DFT results

Task: estimate the r²SCAN result for rutile SnO2 in P42/mnm.
Answer: calculated density 6.90 g/cc, E<sub>hull</sub> (compound itself excluded from the hull) -514 meV atom⁻¹ and atomisation energy per atom 4.85 eV/atom
In experiments on it, the density is 6.8 g/cm³ (cassiterite (rutile type)) and the cohesive energy is 4.7372 eV per atom (tetragonal, 0 K).

Task: estimate the r²SCAN result for the Na<sub>2</sub>Mg<sub>2</sub>O<sub>3</sub> (10-2) surface in P2<sub>1</sub>/c.
Answer: specific surface energy 0.80 J/m^2

Task: estimate the r2SCANh result for CdGa4As4S in Cm.
Answer: low-frequency dielectric constant 12.2

Q: What does r²SCAN give for FeCo<sub>8</sub> in I4/mmm?
A: The calculated density is 8.93 g/cc, the atomisation energy per atom is 4.70 eV/atom and the DOS at E<sub>F</sub> is 0.71 per eV per atom.

Task: estimate the r²SCAN result for titanium monoxide (TiO) in P-62m.
Answer: r2SCAN resistivity of a square wire of width 8 nm at 300 K, including any spin-orbit correction 68.5 μΩ·cm, τ<sub>Drude</sub> (300 K, r2SCAN, SOC-corrected where applicable) 53.1 fs, phonon-limited resistivity at 77 K from the Ziman formula (r2SCAN, including any spin-orbit correction) 1.67 μΩ·cm, plasma frequency ω<sub>p</sub> (r²SCAN, with any spin-orbit correction) 1.92 eV, phonon-limited (1/ρ)(dρ/dT) at T = 300 K 0.454 % per K and resistivity anisotropy ρ<sub>max</sub>/ρ<sub>min</sub> (r2SCAN, with any spin-orbit correction) 1.14

Task: estimate the r2SCAN+rVV10 result for ordered GaSb<sub>0.75</sub>As<sub>0.25</sub> in R3m.
Answer: K<sub>0</sub> 59 GPa

Q: What does r²SCAN give for SrRh<sub>4</sub>Si<sub>3</sub> in P2<sub>1</sub>/m?
A: The shear modulus of elasticity is 60 GPa and the Young's modulus of elasticity is 158 GPa.

Q: What does HSE06+D3 give for La<sub>2</sub>SeF<sub>4</sub> in R-3m?
A: The net magnetization is 0.00 μB per atom.